Calculated properties

MACE-MPA-0 (machine-learned potential) run on TaNb5N6 (space group Pmm2), +1% uniaxial strain along [100] finished: mean atomic volume = 11 Å^3/atom
MACE-MPA-0 (machine-learned potential) run on ordered ZnSe0.5S0.5 (space group P3m1), P3m1 configuration, 25% heteroatomic pairs finished: mean atomic volume = 22 Å^3/atom
PET-OMat-S (machine-learned potential) run on Ti4PtAl7 (space group Pmmm) finished: E_form = -0.5 eV per atom
r²SCAN run on LuScSi2O7 (space group C2), P = 8 GPa finished: distance from Lu to its farthest first-shell neighbor = 2.303 Å, relative volume variation = -4.715 %
GGA-PBEsol run on Ba2ZrTiO6 (space group Fm-3m) finished: mean atomic volume = 14 Å^3/atom
vdW-DF run on ordered Si0.5Ge0.5 (space group Pmm2) finished: calculated Eg = 0.5 eV [experiment: Si0.5Ge0.5 (alloy, amorphous): optical gap 1.45 eV (film, hydrogenated a-Si,Ge:H, about 50 at.% Ge, glow discharge, Tauc plot)]
GGA-PBE run on MgZnW2O8 (space group P2), uniaxially strained by -2.4% along [001] finished: orientationally averaged effective hole mass (harmonic average) = 2.213 m_e
GGA-PBE run on BaTiPt4 (space group F-43m) (remark: doubtful: it includes the strain energy of another functional's geometry) finished: E_form = -0.4 eV per atom